Simulation summary

When La8PdAs3Te4 (R-3m) is calculated with r²SCAN+rVV10, the Te 5p partial density of states at the Fermi level per eV per Te atom is 0.055.
When Sr3PdPt8 (R-3m) is calculated with r²SCAN, the interband imaginary permittivity ε″ at 3 eV is 10 and the interband imaginary permittivity ε″ at 5 eV is 5.4.